When BaSrMg2Si2 in P4mm is calculated with r²SCAN, the lattice constant a is 4.592 Å and the c-axis length is 7.720 Å. When Ta2NbMoS8 in Pmm2 is calculated with r2SCAN+D3(BJ), the lattice constant a is 3.289 Å, the b is 12.23 Å and the c-axis length is 5.712 Å. We ran r²SCAN on a Br dopant on a Se site in Ba5Bi2OSe in P4/mmm (substitution level 1/4) and found that its lattice constant a is 5.213 Å, its c-axis length is 12.67 Å, its doped-site bond distance d_avg, averaged over the 2 nearest neighbours is 3.304 Å and its per-atom volume change ΔV/V0 is 0.341 %. When La2Fe2Al2C in C2/m is calculated with r²SCAN, the lattice constant a is 11.33 Å, the b is 4.173 Å and the c-axis length is 7.456 Å. We ran r²SCAN on a Hf dopant on an Au site in A15 Ta3Au (substitution level 1/8) and found that its lattice constant a is 5.225 Å, its doped-site bond distance d_avg, averaged over the 12 nearest neighbours is 2.918 Å and its per-atom volume change ΔV/V0 is 0.832 %. When TiGeO4 in Pmmm is calculated with r²SCAN, the lattice constant a is 2.902 Å, the b is 6.392 Å and the c-axis length is 6.396 Å. When ZrFeH in Pmma is calculated with r²SCAN (remark: doubtful: the cells may be in different spin or electronic states, so their differences needn't come from the stated change), the lattice constant a is 4.639 Å, the b is 3.243 Å, the c-axis length is 4.679 Å and the density is 6.988 g/cm³. We ran r²SCAN on Bi substituting for Si in Hf5Si3 in P63/mcm (1 in 12) and found that its lattice constant a is 7.914 Å, its c-axis length is 5.513 Å, its doped-site bond distance d_avg, averaged over the 11 nearest neighbours is 2.995 Å and its per-atom volume change ΔV/V0 is 2.139 %. When Cu11Al in P-62m is calculated with r²SCAN, the lattice constant a is 4.405 Å, the c-axis length is 8.323 Å, the density is 8.620 g/cm³, the average nearest-neighbor distance is 2.535 Å and the minimum nearest-neighbour distance is 2.532 Å. We ran r²SCAN on a Li dopant on a Ni site in γ′-trinickel aluminide in Pm-3m (substitution level 1/24) and found that its lattice constant a is 3.530 Å, its doped-site bond distance d_avg, averaged over the 12 nearest neighbours is 2.511 Å and its per-atom volume change ΔV/V0 is 0.264 %. We ran r²SCAN on Hf3CP in Cmcm and found that its lattice constant a is 3.411 Å, its b is 10.90 Å and its c-axis length is 8.539 Å. We ran r²SCAN on a Si dopant on a C site in Cr23C6 in Fm-3m (substitution level 1/6) and found that its lattice constant a is 10.61 Å, its doped-site bond distance d_avg, averaged over the 8 nearest neighbours is 2.258 Å and its per-atom volume change ΔV/V0 is 3.765 %.